HSE06 predicts that a Ba2Sn3O8(110) slab (No. 12) (11.4 Å film) has a mean nearest-neighbour (NN) spacing of 2.108 Å, a distance between the top and bottom atomic planes of the slab of 9.485 Å and a smallest interatomic separation of 1.928 Å.

r2SCAN gives a CaSn2Bi2(10-11) slab (No. 166) (7.7 Å film) a mean nearest-neighbour (NN) spacing of 2.968 Å, a distance between the top and bottom atomic planes of the slab of 7.447 Å and a smallest interatomic separation of 2.831 Å.

PBEsol gives a (100) thin film of Ni2AuZn (about 8 Å thick (on the ordered crystal's own axes), with Cu for the outermost Au) a mean nearest-neighbour (NN) spacing of 2.493 Å, an out-of-plane distance between the outermost atoms of 6.321 Å and a nearest-neighbour distance from a substitution site to the rest of the slab of 2.468 Å.

HSE06 gives the (100) surface of MgSbSe2I (C2/m) (13.2 Å film) a mean nearest-neighbour (NN) spacing of 2.662 Å, a distance between the top and bottom atomic planes of the slab of 11.62 Å and a smallest interatomic separation of 2.514 Å.

PBEsol gives a MnPd3Al4(110) slab (No. 123) (6.3 Å film) a mean nearest-neighbour (NN) spacing of 2.569 Å, a distance between the top and bottom atomic planes of the slab of 4.493 Å and a smallest interatomic separation of 2.504 Å.

r2SCAN gives a ZrV2Ru3(110) slab (No. 123) (4.2 Å film) a mean nearest-neighbour (NN) spacing of 2.496 Å, a distance between the top and bottom atomic planes of the slab of 2.435 Å and a smallest interatomic separation of 2.399 Å.

PBEsol gives a (10-11) thin film of Ni2AuIn4 (about 7 Å thick (on the ordered crystal's own axes), with Ag for the outermost In) a mean nearest-neighbour (NN) spacing of 2.571 Å, an out-of-plane distance between the outermost atoms of 5.526 Å and a nearest-neighbour distance from a substitution site to the rest of the slab of 2.545 Å.

r2SCAN gives a Hf2Pd3Ag(110) slab (No. 99) (4.8 Å film) a mean nearest-neighbour (NN) spacing of 2.641 Å, a distance between the top and bottom atomic planes of the slab of 2.649 Å and a smallest interatomic separation of 2.595 Å.

PBEsol gives an Ir3Co4(11-20) slab (No. 160) (5.2 Å film) a mean nearest-neighbour (NN) spacing of 2.388 Å, a distance between the top and bottom atomic planes of the slab of 3.747 Å and a smallest interatomic separation of 2.303 Å.

r2SCAN predicts that a ZnSi2O5(001) slab (No. 63) (9.7 Å film) has a mean nearest-neighbour (NN) spacing of 1.680 Å, a distance between the top and bottom atomic planes of the slab of 9.049 Å and a smallest interatomic separation of 1.566 Å.

r2SCAN gives an YbPtGe(001) slab (No. 62) (7.4 Å film) a mean nearest-neighbour (NN) spacing of 2.657 Å, a distance between the top and bottom atomic planes of the slab of 6.532 Å and a smallest interatomic separation of 2.471 Å.

r2SCAN predicts that a Nb2NiAs(010) slab (No. 11) (3.6 Å film) has a mean nearest-neighbour (NN) spacing of 2.467 Å, a distance between the top and bottom atomic planes of the slab of 2.564 Å and a smallest interatomic separation of 2.413 Å.

r2SCAN predicts that a CdHg2S3(100) slab (No. 36) (18.6 Å film) has a mean nearest-neighbour (NN) spacing of 2.497 Å, a distance between the top and bottom atomic planes of the slab of 16.74 Å and a smallest interatomic separation of 2.355 Å.

PBEsol predicts that a TbRh2Ge2(100) slab (No. 139) (8.2 Å film) has a mean nearest-neighbour (NN) spacing of 2.532 Å, a distance between the top and bottom atomic planes of the slab of 6.464 Å and a smallest interatomic separation of 2.394 Å.

HSE06 predicts that a Ba2SbSnP(010) slab (No. 11) (6.9 Å film) has a mean nearest-neighbour (NN) spacing of 2.854 Å, a distance between the top and bottom atomic planes of the slab of 5.340 Å and a smallest interatomic separation of 2.471 Å.

r2SCAN predicts that the (010) surface of Sc6SiSe3S2 (C2/m) (5.6 Å film) has a mean nearest-neighbour (NN) spacing of 2.604 Å, a distance between the top and bottom atomic planes of the slab of 4.053 Å and a smallest interatomic separation of 2.510 Å.